Computed values

## NaH3O2 (Pbca), 2D sheet, number of layers: 1
r²SCAN+D3(BJ) results
calculated min. direct gap: 5.055 eV

## RbSb2 (C2/m), (110) surface plane, 8.0-Å-thick slab
r2SCAN results
calculated min. direct gap: 0.893 eV

## LiAlO2 (I41/amd), (110) surface, 8.2 Å film
r2SCAN results
calculated min. direct gap: 4.427 eV

## KScSe2 (P-3m1), (11-20) surface, 13.7 Å film
LDA results
calculated min. direct gap: 1.319 eV

## CeTi2O6 (P-31m), (11-20) surface plane, 10.1-Å-thick slab
HSE06 results
calculated min. direct gap: 3.726 eV
lab value: bulk CeTi2O6 (C2/m): band gap 2.7 eV

## BaPd4Ge4 (I4/m), (001) surface plane, 4.8-Å-thick slab
HSE06 results
remark: doubtful
calculated min. direct gap: 0.446 eV

## Ga3Al2SbN3As3 (P31m), (10-10) surface plane, 5.1-Å-thick slab
HSEsol results
calculated min. direct gap: 1.021 eV

## Pb3SnS4 (C2/m), (010) surface plane, 8.3-Å-thick slab
HSE03 results
calculated min. direct gap: 1.680 eV

## Li2O, (311) film, about 14 Å thick, with Na for the outermost Li
HSE06 results
calculated min. direct gap: 2.517 eV

## Cs2AuH5 (I4mm)
WC results
calculated min. direct gap: 1.548 eV

## In4PAs3 (Pmn21), (110) surface, 8.3 Å film
r2SCAN results
calculated min. direct gap: 1.045 eV

## Pb5S3Se2 (C2/m)
HSE06 results
calculated min. direct gap: 0.832 eV